Si: silicon with 1 Ga, 1 N and 2 H added, and 1 Si removed, structure c9b45e / PBEsol / ΔE vs. initial structure: -2.61 eV